Calculated properties

Ti4ZrN5 in C2/m, monoclinic; GGA-PBEsol (remark: without LO-TO splitting); highest-frequency Γ mode without LO–TO splitting: 608 cm⁻¹
Co2Sb in P4/nmm; PET-OMat-S (machine-learned potential) (remark: without LO-TO splitting); highest-frequency Γ mode without LO–TO splitting: 232 cm⁻¹
NbTiC in P3m1, trigonal; PET-OMAD-S (machine-learned potential) (remark: without LO-TO splitting); highest-frequency Γ mode without LO–TO splitting: 630 cm⁻¹
AlGa4As4Sb in Imm2, orthorhombic; PET-OMat-S (machine-learned potential) (remark: without LO-TO splitting); highest-frequency Γ mode without LO–TO splitting: 358 cm⁻¹
Li2ScBiS4 in C2/m; GGA-PBEsol (remark: without LO-TO splitting); highest-frequency Γ mode without LO–TO splitting: 314 cm⁻¹
Al3P2As in Imm2, orthorhombic; SevenNet-0 (machine-learned potential) (remark: without LO-TO splitting); highest-frequency Γ mode without LO–TO splitting: 401 cm⁻¹
Al5Cu4Au in Cm, monoclinic; PET-OMat-S (machine-learned potential) (remark: without LO-TO splitting); highest-frequency Γ mode without LO–TO splitting: 354 cm⁻¹
ZnMnSe2 in P-3m1, trigonal; MACE-MPA-0 (machine-learned potential) (remark: without LO-TO splitting); highest-frequency Γ mode without LO–TO splitting: 171 cm⁻¹
NaCaLaI6 in P312; PET-OMat-S+D3(BJ) (machine-learned potential) (remark: without LO-TO splitting); highest-frequency Γ mode without LO–TO splitting: 162 cm⁻¹
VTiHfN3 in P3m1, trigonal; GGA-PBE (remark: doubtful; without LO-TO splitting); highest-frequency Γ mode without LO–TO splitting: 564 cm⁻¹
Cs2HF in R-3m; PET-MAD-S 1.6 (machine-learned potential) (remark: without LO-TO splitting); highest-frequency Γ mode without LO–TO splitting: 624 cm⁻¹
Pb5S4Se in R-3m; PET-OMat-S (machine-learned potential) (remark: without LO-TO splitting); highest-frequency Γ mode without LO–TO splitting: 222 cm⁻¹
SnCdPAs in R3m, rhombohedral; GGA-PBEsol (remark: without LO-TO splitting); highest-frequency Γ mode without LO–TO splitting: 279 cm⁻¹
MgCdI4 in C2/m; PBE+D3(BJ) (remark: without LO-TO splitting); highest-frequency Γ mode without LO–TO splitting: 231 cm⁻¹
Pb3S2Se in Immm, orthorhombic; GGA-PBEsol (remark: without LO-TO splitting); highest-frequency Γ mode without LO–TO splitting: 203 cm⁻¹
MoWGe2Si2 in Amm2, orthorhombic; PET-OMat-S (machine-learned potential) (remark: without LO-TO splitting); highest-frequency Γ mode without LO–TO splitting: 352 cm⁻¹